DFT results

According to DFT (PBE), F2 H1 La4 N3 in Pm has a CBM effective mass of 1.09 m_e.
According to LDA (VWN), a sheet of 3R-MoS2 in R3m (2 layers) (remark: doubtful) has a CBM effective mass of 0.75 m_e.
At the rev-vdW-DF2 level, a freestanding sheet of ordered Sn₀.₅Ge₀.₅Se in P2₁/m (number of layers: 1) shows a CBM effective mass of 0.24 m_e.
At the DFT (PBEsol) level, Al2 In1 N6 Sc3 in Pmm2 shows a CBM effective mass of 0.41 m_e.
At the DFT (PBEsol) level, Na2 Se1 Si1 Zn2 in P4mm (remark: doubtful: the gap is so narrow that the bands may be inverted) shows a CBM effective mass of 0.12 m_e.
According to DFT-LDA, Al5 As1 Ga1 P5 in Pmm2 has a CBM effective mass of 0.31 m_e.
At the r2SCAN meta-GGA level, Ge2SSe in P21/m shows a CBM effective mass of 0.26 m_e.
At the r²SCAN+rVV10 level, a freestanding sheet of 2H-SnS₂ in P3̄m1 (number of layers: 1) shows a CBM effective mass of 0.37 m_e.